First-principles data

We ran r2SCAN+rVV10 on monoclinic Cl<sub>6</sub>PuSc (space group C2/m) and found that its calculated E<sub>gap</sub> is 0.97 eV.
We ran HSE06 on monoclinic CuKS<sub>3</sub>Ti (space group P2<sub>1</sub>/m) and found that its calculated E<sub>gap</sub> is 0.93 eV.
When orthorhombic Er<sub>2</sub>Se<sub>2</sub>Te (space group Immm) is calculated with r2SCAN+rVV10 (remark: 4f levels left out), the calculated E<sub>gap</sub> is 1.66 eV.
When rhombohedral Cu<sub>2</sub>Ni<sub>15</sub>Sc<sub>2</sub> (space group R-3m) is calculated with r2SCAN, the calculated E<sub>gap</sub> is 0.00 eV.
When NbNiS2 (space group P21/c) is calculated with HSE06, the calculated E<sub>gap</sub> is 0.00 eV.
When Na2PbMnBr8 (space group P2/m) is calculated with HSE06, the calculated E<sub>gap</sub> is 0.24 eV.
When tetragonal BaCoGa<sub>6</sub> (space group P4/mmm) is calculated with r2SCAN, the calculated E<sub>gap</sub> is 0.00 eV.
We ran HSE06 on tetragonal MoO<sub>5</sub>V (space group P4/n) and found that its calculated E<sub>gap</sub> is 3.15 eV. Experiment gives it an optical gap of 0.9 eV (direct allowed extrapolation, lower of two edges, photoacoustic spectroscopy).
We ran HSE06 on monoclinic Ca<sub>6</sub>SSe<sub>5</sub> (space group C2/m) and found that its calculated E<sub>gap</sub> is 3.01 eV.
When triclinic C<sub>2</sub>H<sub>9</sub>NO<sub>6</sub>P<sub>2</sub> (space group P-1) is calculated with GW (G0W0 from r2SCAN), the calculated E<sub>gap</sub> is 9.20 eV.
We ran HSE06 on rhombohedral Li<sub>6</sub>NpO<sub>6</sub> (space group R-3m) and found that its calculated E<sub>gap</sub> is 4.32 eV.
When Ra3SrTe4 (space group Cmmm) is calculated with r2SCAN+rVV10, the calculated E<sub>gap</sub> is 2.09 eV.
We ran HSE06 on trigonal Cu<sub>2</sub>F<sub>9</sub>K<sub>3</sub>Zn (space group P-3m1) and found that its calculated E<sub>gap</sub> is 3.21 eV.
We ran HSE06 on RbLiZrF6 (space group P-31c) and found that its calculated E<sub>gap</sub> is 9.37 eV.
We ran HSE06 on triclinic Ag(C<sub>2</sub>H<sub>6</sub>N<sub>2</sub>S)(CN) (space group P-1) and found that its calculated E<sub>gap</sub> is 4.25 eV.
When orthorhombic O<sub>3</sub>W (space group P2<sub>1</sub>2<sub>1</sub>2<sub>1</sub>) is calculated with HSE06, the calculated E<sub>gap</sub> is 3.11 eV. Experiment gives O3W (P21/c) a band gap of 2.7 eV (indirect).
When InGaHfF6 (space group C2) is calculated with r2SCAN, the calculated E<sub>gap</sub> is 3.84 eV.
We ran HSE06 on monoclinic Ag<sub>2</sub>MnS<sub>3</sub> (space group Cc) and found that its calculated E<sub>gap</sub> is 0.00 eV.
When orthorhombic PtYZr (space group Pnma) is calculated with r2SCAN, the calculated E<sub>gap</sub> is 0.00 eV.
We ran HSE06 on monoclinic RbSe<sub>4</sub>TeTl (space group Cm) and found that its calculated E<sub>gap</sub> is 1.34 eV.
We ran HSE06 on orthorhombic Rh<sub>5</sub>V (space group Cmmm) and found that its calculated E<sub>gap</sub> is 0.00 eV.
When CrP2S6 (space group R3) is calculated with r2SCAN+rVV10, the calculated E<sub>gap</sub> is 0.00 eV.
When monoclinic C<sub>12</sub>H<sub>26</sub>O<sub>2</sub> (space group P2<sub>1</sub>/c) is calculated with HSE06, the calculated E<sub>gap</sub> is 7.46 eV.
We ran HSE06 on Y3Ag3Bi4 (space group I-43d) and found that its calculated E<sub>gap</sub> is 0.86 eV.
We ran HSE06 on orthorhombic MgSb (space group Pbca) and found that its calculated E<sub>gap</sub> is 0.72 eV.
We ran r2SCAN on bct Sn (space group I4/mmm) and found that its calculated E<sub>gap</sub> is 0.00 eV. As measured, Sn (α, Fd-3m) has a band gap of 0.0 eV (0 K).
When orthorhombic CaNiPd (space group Imma) is calculated with r2SCAN, the calculated E<sub>gap</sub> is 0.00 eV.
When rhombohedral K<sub>2</sub>Pd<sub>3</sub>PtSe<sub>6</sub> (space group R-3m) is calculated with HSE06, the calculated E<sub>gap</sub> is 1.71 eV.
We ran HSE06 on orthorhombic AuBiO<sub>3</sub> (space group Cmcm) and found that its calculated E<sub>gap</sub> is 0.84 eV.
When tetragonal BiPt<sub>9</sub>Zr<sub>2</sub> (space group P4/mmm) is calculated with r2SCAN, the calculated E<sub>gap</sub> is 0.00 eV.
When trigonal Br<sub>6</sub>CdCsRh (space group P312) is calculated with r2SCAN+rVV10, the calculated E<sub>gap</sub> is 2.04 eV.
We ran HSE06 on monoclinic Ca<sub>2</sub>N<sub>2</sub>Ni (space group C2/m) and found that its calculated E<sub>gap</sub> is 1.45 eV.